cubic barium hexafluorosilicate [Fm3̄m] by optB88-vdW -> enthalpy of formation -3.55 eV per atom; vs measured: BaSiF6 (R-3m): formation enthalpy -2894 kJ/mol (298 K)
orthorhombic B₅P₄Sb [Imm2] by LDA (remark: doubtful) -> orientationally averaged effective hole mass (harmonic average) 0.351 mₑ
hexagonal magnesium nitride [P6₃/mmc], (0001) biaxial strain, ε = -2.25% by HSE12 -> computed VBM–CBM gap 3.04 eV; vs measured: unstrained Mg3N2 (anti-bixbyite, Ia-3): band gap 2.8 eV
rhombohedral Zr₂PdN [R3m] by r2SCAN -> crystallographic density D_x 8.023 g/cc, mean NN distance 2.408 Å, a 3.228 Å, length of lattice vector c 20.84 Å, average nearest-neighbor distance at the 3-coordinate Zr site 2.265 Å